Simulation summary

r2SCAN gives Ba3Ta6Si4O26 [P-62m] a rms displacement along one axis at 298 K (Ba) of 0.089 Å, a rms displacement along one axis at 298 K (Ta) of 0.062 Å, a rms displacement along one axis at 298 K (Si) of 0.060 Å and a rms displacement along one axis at 298 K (O) of 0.088 Å.
r2SCAN predicts that tetragonal S3 Sr1 [P-421m] has a rms displacement along one axis at 298 K (Sr) of 0.121 Å and a rms displacement along one axis at 298 K (S) of 0.110 Å.
r2SCAN gives monoclinic Ba4 Ga2 O7 [P21/c] a rms displacement along one axis at 298 K (Ba) of 0.113 Å, a rms displacement along one axis at 298 K (Ga) of 0.083 Å and a rms displacement along one axis at 298 K (O) of 0.127 Å.
r2SCAN predicts that scheelite-type NaIO4 [I41/a] has a rms displacement along one axis at 298 K (Na) of 0.148 Å, a rms displacement along one axis at 298 K (I) of 0.103 Å and a rms displacement along one axis at 298 K (O) of 0.126 Å.
r2SCAN+U predicts that monoclinic Co5 O8 Sb1 [C2/c] has a rms displacement along one axis at 298 K (Co) of 0.072 Å, a rms displacement along one axis at 298 K (Sb) of 0.059 Å and a rms displacement along one axis at 298 K (O) of 0.075 Å.
r2SCAN gives hexagonal B1 Ba1 F2 Ga1 O3 [P63/m] a rms displacement along one axis at 298 K (Ba) of 0.090 Å, a rms displacement along one axis at 298 K (Ga) of 0.077 Å, a rms displacement along one axis at 298 K (B) of 0.080 Å, a rms displacement along one axis at 298 K (O) of 0.092 Å and a rms displacement along one axis at 298 K (F) of 0.113 Å.
r2SCAN gives cubic Au3 Ho3 Sb4 [I-43d] a rms displacement along one axis at 298 K (Ho) of 0.094 Å, a rms displacement along one axis at 298 K (Au) of 0.095 Å and a rms displacement along one axis at 298 K (Sb) of 0.084 Å.
r2SCAN+U predicts that monoclinic Mo3 O8 Sc1 Zn1 [Cc] has a rms displacement along one axis at 298 K (Zn) of 0.078 Å, a rms displacement along one axis at 298 K (Sc) of 0.073 Å, a rms displacement along one axis at 298 K (Mo) of 0.067 Å and a rms displacement along one axis at 298 K (O) of 0.080 Å.